## zinc-blende BN, vacancy-H pair (v_N–H_i), charge +1, spin 1/2, about C3v symmetry, nucleus: H with 1 B at 1.22 Å, part of the defect and with the most spin
DD-PBE0 on HSE06 geometries results
A_iso(¹H): 130 MHz
electron–nuclear dipolar coupling A_dip of ¹H (A∥ = A_iso + 2A_dip): 28.3 MHz
local spin population from Voronoi analysis: 0.165 electrons

## wurtzite AlN (space group P63mc), Y on Al's site next to interstitial H, charge 0, spin 1/2, about Cs symmetry, nucleus: H with 2 Al at 2.00 Å, 4 N at 2.04 to 2.28 Å and 1 Y at 2.15 Å, part of the defect and with the most spin
PBEsol on HSE06 geometries results
remark: this charge is never the stable one
A_iso(¹H): 919 MHz
electron–nuclear dipolar coupling A_dip of ¹H (A∥ = A_iso + 2A_dip): 1.80 MHz
local spin population from Voronoi analysis: 0.468 electrons